{"compound": "Ni(CH₂CHCH)* dissociation to Ni* + CH₂CHCH* over Al-terminated NiAl(100)", "method": "rev-vdW-DF2", "remark": "this method puts whole depositions too far uphill", "ΔE of reaction with adsorbates at infinite separation [eV]": -0.01}
{"compound": "N(CH₃)₂* dissociation to CH₃NCH₂* and H* on the Co/Si-terminated CoSi(100) surface with 12.8 preadsorbed Si atoms per nm²", "system": "1.17 nm² cell", "method": "r2SCAN+rVV10//rev-vdW-DF2", "remark": "not checked against measurements; the surface itself rearranges; the slab's lower magnetic state isn't used", "ΔE of reaction with adsorbates at infinite separation [eV]": 0.30}
{"compound": "the reaction CH3C(O)2CHC(CH)O* → CH3C(O)2CHC(C)O* + H* on Rh(100)", "method": "rev-vdW-DF2", "remark": "not checked against measurements", "ΔE of reaction with adsorbates at infinite separation [eV]": -0.04}
{"compound": "reaction Al(N(CH3)2)(acac)* → Al(N(CH3)2)* + acac* on Al/Cu-terminated η2-CuAl(001) (axes b < c < a)", "system": "acac: acetylacetonate", "method": "optB88-vdW//rev-vdW-DF2", "remark": "this method puts whole depositions too far uphill", "ΔE of reaction with adsorbates at infinite separation [eV]": 0.79}
{"compound": "surface step Ir(PF₃)* → Ir* + PF₃* on the Si-terminated (011) facet of IrSi (axis convention b < a < c) at 16.5 Si/nm² precoverage", "system": "1.57 nm² cell", "method": "r2SCAN+rVV10//rev-vdW-DF2", "remark": "this method puts whole depositions too far uphill; the surface itself rearranges; the layer rearranges into a higher form than its reference, and a lower one may exist", "ΔE of reaction with adsorbates at infinite separation [eV]": 1.06}
{"compound": "reaction Si2H6* → 2 SiH3* on Ru/Si-terminated CsCl-type RuSi(110) precovered with 7.2 Cl per nm²", "system": "0.97 nm² cell", "method": "RPBE//rev-vdW-DF2", "remark": "not checked against measurements; the surface itself rearranges; the layer rearranges into a higher form than its reference, and a lower one may exist", "ΔE of reaction with adsorbates at infinite separation [eV]": 0.05}
{"compound": "OH-terminated α-cristobalite SiO₂(101) with 4.9 OH nm⁻² as single silanols", "system": "reaction O-Y(MeCp)2* + H2O → O-Y(MeCp)(OH)* + MeCpH (co-reactant's ligand exchange; following O-H* + Y(MeCp)3 → O-Y(MeCp)2* + MeCpH; the grafted Y is bonded to one O and one OH of the surface), 1.63 nm² cell", "method": "rev-vdW-DF2//r2SCAN+rVV10", "remark": "not checked against measurements", "overall reaction energy ΔE (isolated reactants → isolated products) [eV]": 0.70, "energy of the separated products relative to the separated reactants for the best site identified [eV]": -0.13, "ΔE (separated reactants → adsorbed products, before desorption) [eV]": -0.47, "ΔE_des (gaseous product) [eV]": 1.16}
{"compound": "vitreous La₂Hf₂O₇", "system": "reaction Hf-O + H2O → Hf-OH + H-O of one molecule with one Hf-O bond, at one 2.03 Å bond picked for a low transition state, with the attacked Hf bonded to 6 O, and the leaving O to 1 Hf and 3 La at angles of 87°, 95° and 96° to the bond", "method": "rev-vdW-DF2 on r2SCAN+rVV10 geometries", "remark": "the same calculation in r2SCAN+rVV10 missed its lab check on reaction energies; a learned potential made the glass; other bonds change too; the search is unsure in glasses with a metal; the molecule falls apart with no barrier; the attacked bond doesn't fully break; the energy may include a settling of the glass", "energy of reaction from the separated gas molecule and glass, negative when energetically favored [eV]": -0.39}
{"compound": "(110) surface of ZnF₂", "system": "ligand transfer F* + BBr3 → Br* + BFBr2, which hands Br to a top Zn atom (originally bonded to 5 F), 1.65 nm² cell", "method": "rev-vdW-DF2//r2SCAN+rVV10", "remark": "not checked against measurements; the product has a lower form", "overall reaction energy, separated reactants to separated products [eV]": -0.62, "E_des(product) [eV]": 0.46}
{"compound": "otherwise clean InP(110) surface", "system": "reaction Ga(CH3)2* → GaCH3* + CH3* (decomposition of an adsorbed fragment; the group's CH3 moves to a surface In atom that is bonded to its site, and its Ga atom bonds to a surface P atom that is two bonds from its site) at two bonded surface atoms (In-CH3 and P-Ga(CH3)2), 1.47 nm² cell", "method": "rev-vdW-DF2//r2SCAN+rVV10", "remark": "not checked against measurements", "reaction energy ΔE [eV]": 0.33, "reaction energy to the product, at the best site found [eV]": -0.01}
{"compound": "CH₂C(C)O* → CHC(C)O* + H* on Al/Ru-terminated RuAl(110)", "method": "optB88-vdW//rev-vdW-DF2", "remark": "not checked against measurements", "ΔE of reaction with adsorbates at infinite separation [eV]": 0.51}
{"compound": "amorphous Al₂O₃ surface bearing 7.2 OH per square nanometre", "system": "etch step *Al + *OH + HI(g) → *Al-I + H2O(g) (HI turning OH into H2O), 1.11 nm² cell", "method": "ωB97M-V//r2SCAN+rVV10", "remark": "not checked against measurements; one patch of a glass that a learned potential made; other bonds change too; the surface is metastable, as it has a lower form", "overall reaction energy, separated reactants to separated products [eV]": -0.11, "reaction energy before product desorption, relative to the separated reactants [eV]": -0.71}
{"compound": "the reaction HCOOH* → HCO* + OH* on Ru(0001) precovered with 0.6 cymene per nm²", "system": "1.59 nm² cell, cymene: p-cymene", "method": "RPBE//rev-vdW-DF2", "remark": "not checked against measurements; an adsorbed state may be short-lived", "ΔE of reaction with adsorbates at infinite separation [eV]": -0.17}
{"compound": "Si(100)-(2×1), with one Br on each dimer atom", "system": "etch step (*Si)2SiBr2 → the surface without it + SiBr2(g) (SiBr2 leaving; once the site has reacted with 1 Br2), 1.18 nm² cell", "method": "r2SCAN+rVV10", "remark": "not checked against measurements; includes the strain of a crowded layer; one ligand starts as a bridge to another atom; other bonds change too", "E_rxn to the adsorbed product state [eV]": 0.38}
{"compound": "the reaction NiCl* → Ni* + Cl* on Ni/Si-terminated NiSi(010) (axes b < a < c)", "method": "RPBE//rev-vdW-DF2", "remark": "this method puts whole depositions too far uphill", "ΔE of reaction with adsorbates at infinite separation [eV]": -0.18}
{"compound": "surface reaction Si₃H₈_ad → SiH₃SiH₂SiH₂_ad + H_ad on Si-terminated WSi₂(112) (tetragonal phase) in the presence of 12.9 coadsorbed O per nm²", "system": "1.24 nm² cell", "method": "rev-vdW-DF2", "remark": "not checked against measurements; the surface itself rearranges; it may split as it lands; may include a further rebuilding of the surface", "ΔE of reaction with adsorbates at infinite separation [eV]": -0.31}
{"compound": "COH* → CO* + H* on Hf/N-terminated HfN(100)", "method": "RPBE//rev-vdW-DF2", "remark": "not checked against measurements", "ΔE of reaction with adsorbates at infinite separation [eV]": -1.86}
{"compound": "uncovered (110) surface of TiO₂ in the rutile structure", "system": "ligand transfer O* + MoF6 → O-MoF5* + F*, which hands F to a top Ti atom (originally bonded to 5 O), 1.15 nm² cell", "method": "RPBE//r2SCAN+rVV10", "remark": "not checked against measurements; sensitive to the slab's thickness", "E(product) − E(separated reactants) [eV]": -0.59, "reaction energy ΔE = E(product) − E(separated reactants), most favorable site found [eV]": -0.66}
{"compound": "vitreous As₂Se₃", "system": "reaction Se-Se + H2O → Se-OH + H-Se of one molecule with one Se-Se bond, lowest found in a search over such bonds", "method": "r2SCAN on r2SCAN+rVV10 geometries", "remark": "the same calculation in r2SCAN+rVV10 missed its lab check on reaction energies; a learned potential made the glass", "energy of reaction from the separated gas molecule and glass, negative when energetically favored [eV]": 1.10}
{"compound": "vitreous LaAlO₃", "system": "reaction Al-O + H2S → Al-SH + H-O of one molecule with one Al-O bond, lowest found in a search over such bonds", "method": "PBE0-D3(BJ) on r2SCAN+rVV10 geometries", "remark": "the same calculation in r2SCAN+rVV10 missed its lab check on reaction energies; a learned potential made the glass; the search is unsure in glasses with a metal; the attacked bond doesn't fully break; includes a lasting rearrangement of the glass", "energy of reaction from the separated gas molecule and glass, negative when energetically favored [eV]": -0.26}
{"compound": "vitreous HfSiO₄", "system": "reaction Si-O + CH3OH → Si-OCH3 + H-O of one molecule with one Si-O bond, at one 1.6 Å bond picked for a low transition state, with the attacked Si bonded to 4 O, and the leaving O to 1 Si and 1 Hf at an angle of 151° to the bond", "method": "r2SCAN on r2SCAN+rVV10 geometries", "remark": "the same calculation in r2SCAN+rVV10 missed its lab check on reaction energies; a learned potential made the glass; other bonds change too; the search is unsure in glasses with a metal; the attacked bond doesn't fully break", "energy of reaction from the separated gas molecule and glass, negative when energetically favored [eV]": 0.06}
{"compound": "the reaction Si2H6* → 2 SiH3* on Si-terminated CoSi2(111) precovered with 6.3 CH2CHCH2 per nm²", "system": "1.12 nm² cell", "method": "optB88-vdW//rev-vdW-DF2", "remark": "not checked against measurements; the surface itself rearranges; the layer rearranges into a higher form than its reference, and a lower one may exist; the search may have missed a lower arrangement of the layer", "ΔE of reaction with adsorbates at infinite separation [eV]": 0.76}
{"compound": "reaction Al(C₂H₅)₃* + ZrCl₄* → Al(C₂H₅)₃Cl* + ZrCl₃* on D0₂₃-structured ZrAl₃(110) with Al termination", "method": "optB88-vdW//rev-vdW-DF2", "remark": "this method puts whole depositions too far uphill", "ΔE of reaction with adsorbates at infinite separation [eV]": 0.80}
{"compound": "Co(0001) clean surface", "system": "reaction Cl* + H* → HCl (ligand's removal by adsorbed hydrogen; following HCl → Cl* + H*), 0.84 nm² cell", "method": "r2SCAN+rVV10", "remark": "not checked against measurements", "energy of reaction to the separated products [eV]": 2.30, "reaction energy ΔE before by-product desorption, products adsorbed [eV]": 2.02, "energy required to desorb the gaseous product [eV]": 0.28}